DFT results

TiTaNiSi$_{5}$ (P4/mmm, #123) was studied in hybrid DFT (HSE06), where its lowest q = 0 optical phonon frequency ν$_{opt}$ (minus sign if imaginary) equals -170.5 1/cm.

Within DFT (PBEsol), Ni$_{2}$PdIn$_{2}$ (P3m1, #156) is found to have a lowest q = 0 optical phonon frequency ν$_{opt}$ (minus sign if imaginary) of 68.04 1/cm.

Within MACE-MPA-0 (machine-learned potential), Sc$_{4}$Sb$_{2}$BiP (P-3m1, #164) is found to have a lowest q = 0 optical phonon frequency ν$_{opt}$ (minus sign if imaginary) of 72.21 1/cm.

Within PET-OMat-S+D3(BJ) (machine-learned potential), Mg$_{4}$Cd$_{4}$S$_{7}$Se (P3m1, #156) is found to have a lowest q = 0 optical phonon frequency ν$_{opt}$ (minus sign if imaginary) of 21.60 1/cm.

PbZrN$_{2}$ (R-3m, #166) was studied in vdW-DF3-opt2, where its lowest q = 0 optical phonon frequency ν$_{opt}$ (minus sign if imaginary) equals -72.65 1/cm.

Within PET-OMat-S (machine-learned potential), Be$_{2}$CdZn$_{2}$Se$_{5}$ (I-4m2, #119) is found to have a lowest q = 0 optical phonon frequency ν$_{opt}$ (minus sign if imaginary) of 40.48 1/cm.

Within MACE-MPA-0 (machine-learned potential), Sc$_{5}$Ag$_{4}$Al (P4/mmm, #123) is found to have a lowest q = 0 optical phonon frequency ν$_{opt}$ (minus sign if imaginary) of 54.21 1/cm.

Within MACE-MPA-0 (machine-learned potential), Ba$_{4}$PtOI$_{2}$ (P2/m, #10) is found to have a lowest q = 0 optical phonon frequency ν$_{opt}$ (minus sign if imaginary) of -69.12 1/cm.

Within MACE-MPA-0 (machine-learned potential), Mn$_{2}$Zn$_{2}$N (P4/mmm, #123) is found to have a lowest q = 0 optical phonon frequency ν$_{opt}$ (minus sign if imaginary) of -68.74 1/cm.

Au$_{2}$SiSe$_{3}$ (Cmc2$_{1}$, #36) was studied in PET-OMAD-S (machine-learned potential), where its lowest q = 0 optical phonon frequency ν$_{opt}$ (minus sign if imaginary) equals 31.88 1/cm.

BaPtPb$_{3}$ (I4mm, #107) was studied in DFT (PBEsol), where its lowest q = 0 optical phonon frequency ν$_{opt}$ (minus sign if imaginary) equals 38.98 1/cm.

Within PET-OMat-S (machine-learned potential), TaPdNi$_{2}$ (P4/mmm, #123) is found to have a lowest q = 0 optical phonon frequency ν$_{opt}$ (minus sign if imaginary) of 75.25 1/cm.

Ga$_{5}$Al$_{2}$N$_{7}$ (Imm2, #44) (Imm2 configuration, 29% heteroatomic pairs) was studied in PET-OMAD-S (machine-learned potential), where its lowest q = 0 optical phonon frequency ν$_{opt}$ (minus sign if imaginary) equals 93.56 1/cm.

Ta3Ru3GeSi2 (P-62m) was studied in DFT (PBEsol), where its lowest q = 0 optical phonon frequency ν$_{opt}$ (minus sign if imaginary) equals -31.59 1/cm.

Within hybrid DFT (HSE06), PtAs (P6$_{3}$/mmc, #194) is found to have a lowest q = 0 optical phonon frequency ν$_{opt}$ (minus sign if imaginary) of 30.82 1/cm.

Within PET-MAD-S 1.6 (machine-learned potential), CaAg$_{4}$P$_{2}$ (Cmmm, #65) is found to have a lowest q = 0 optical phonon frequency ν$_{opt}$ (minus sign if imaginary) of 67.62 1/cm.